Simulation summary

RuTiO4 (Cmmm, orthorhombic) by r2SCAN, with a whole hole → full-core-hole (FCH) O 1s photoabsorption cross section at the lowest-energy peak 0.614 Mb